4H-SiC, Cl_C, 4H polytype, charge state -1, point group Cs by HSE06 at r²SCAN's lattice → ⟨d(Cl–Si)⟩ over 2 Si neighbors of the defect Cl 2.198 Å